DFT results

With DFT (PBEsol), we obtain for Nb3Au in Pm-3n (-1% uniaxial strain along [111]) an E_strain of 0.748 meV per atom and a uniaxial stress (tension positive) of -1.372 GPa.
With DFT (PBE), we obtain for MgB2TiO6 in R-3 (-0.8% biaxial strain in the (11-20) plane) an E_strain of 1.296 meV per atom and an average in-plane stress (tensile positive) of -2.399 GPa.
Calculations on 2H-SnS2 in P-3m1 (+3% shear strain between [11-20] and [1-100]) with PBE+D3(BJ) yield an E_strain of 2.942 meV per atom and a shear stress σ_s of 1.398 GPa.
Calculations on hexagonal Na3Sb in P63/mmc (+1.2% biaxial strain in the (11-20) plane) with SevenNet-l3i5 (machine-learned potential) yield an E_strain of 0.926 meV per atom and an average in-plane stress (tensile positive) of 0.402 GPa.
With PET-OMat-S (machine-learned potential), we obtain for Zn8Se7Te in R3m (-1.5% uniaxial strain along [0001]) an E_strain of 1.506 meV per atom and a uniaxial stress (tension positive) of -1.329 GPa.
With DFT (PBEsol), we obtain for CsICl2 in R-3m (+3% shear strain between [0001] and [1-100]) an E_strain of 0.612 meV per atom and a shear stress σ_s of 0.186 GPa.
With PET-OMAD-S+D3(BJ) (machine-learned potential), we obtain for ZrGe2N4 in R3m (-1.5% uniaxial strain along [0001]) an E_strain of 2.278 meV per atom and a uniaxial stress (tension positive) of -4.346 GPa.
With SevenNet-l3i5 (machine-learned potential), we obtain for Ag4TeO5 in P-1 (-1% biaxial strain in the (010) plane) an E_strain of 0.801 meV per atom and an average in-plane stress (tensile positive) of -0.802 GPa.
With PET-MAD-S 1.6 (machine-learned potential), we obtain for Ga3AlN2P2 in Cm (+1.5% shear strain between [010] and [100]) an E_strain of 0.482 meV per atom and a shear stress σ_s of 0.704 GPa.
Calculations on HfWO5 in Pm (-1.2% uniaxial strain along [001]) with PET-OMAD-S (machine-learned potential) yield an E_strain of 0.495 meV per atom and a uniaxial stress (tension positive) of -0.909 GPa.
Calculations on rhombohedral graphite (C) in R-3m (+1.5% biaxial strain in the (0001) plane) with r2SCAN+rVV10 yield an E_strain of 14.85 meV per atom and an average in-plane stress (tensile positive) of 17.88 GPa.
With DFT (PBEsol), we obtain for In2GaPAs2 in P-4m2 (+2% biaxial strain in the (001) plane) an E_strain of 5.269 meV per atom and an average in-plane stress (tensile positive) of 1.637 GPa.
Calculations on Re3B in Cmcm (-0.75% biaxial strain in the (001) plane) with CHGNet 0.3.0 (machine-learned potential) yield an E_strain of 0.740 meV per atom and an average in-plane stress (tensile positive) of -1.339 GPa.
Calculations on Ga5AlAs6 in C222 (+1% biaxial strain in the (001) plane) with DFT (PBE) yield an E_strain of 1.509 meV per atom and an average in-plane stress (tensile positive) of 1.023 GPa.
Calculations on ordered Sn0.75Ge0.25 in C2/m (-1.5% uniaxial strain along [100]) with SevenNet-0 (machine-learned potential) (remark: doubtful: it relaxed to a cell whose proportions differ from the given one's by over 8%) yield an E_strain of 1.921 meV per atom and a uniaxial stress (tension positive) of -1.546 GPa.
With PET-OMAD-S (machine-learned potential), we obtain for WReO6 in P4/mmm (+2% uniaxial strain along [001]) an E_strain of 9.670 meV per atom and a uniaxial stress (tension positive) of 11.19 GPa.
Calculations on 4H-Ge (+2.4% biaxial strain in the (0001) plane) with Tersoff (force field) yield an E_strain of 14.26 meV per atom and an average in-plane stress (tensile positive) of 4.033 GPa.
Calculations on a two-dimensional crystal of ordered W0.5Mo0.5O3 (-1.6% biaxial strain in its plane) with DFT (PBEsol) (remark: doubtful) yield an E_strain of 9.200 meV per atom.
Calculations on a two-dimensional crystal of WSeTe (+1% uniaxial strain along a shortest lattice vector) with DFT (r2SCAN) yield an E_strain of 1.096 meV per atom and a uniaxial stress as force per unit width (positive for tension) of 1.021 N/m.
With PET-OMat-S (machine-learned potential), we obtain for TaSiC2 in P3m1 (-1% biaxial strain in the (0001) plane) an E_strain of 2.864 meV per atom and an average in-plane stress (tensile positive) of -3.877 GPa.
Calculations on GaAlSb2 in Cm (-1.5% uniaxial strain along [010]) with DFT (r2SCAN) yield an E_strain of 1.886 meV per atom and a uniaxial stress (tension positive) of -1.360 GPa.
Calculations on a sheet of Mo2SSe3 (+3% uniaxial strain along a shortest lattice vector) with DFT (PBEsol) yield an E_strain of 8.781 meV per atom and a uniaxial stress as force per unit width (positive for tension) of 3.102 N/m.
With CHGNet 0.3.0 (machine-learned potential), we obtain for OsSbSe in P21/c (+2.4% biaxial strain in the (001) plane) an E_strain of 9.201 meV per atom and an average in-plane stress (tensile positive) of 2.933 GPa.
Calculations on Ruddlesden-Popper Ba2SnO4 (-1.2% biaxial strain in the (001) plane) with CHGNet 0.3.0+D3(BJ) (machine-learned potential) yield an E_strain of 2.109 meV per atom and an average in-plane stress (tensile positive) of -1.849 GPa.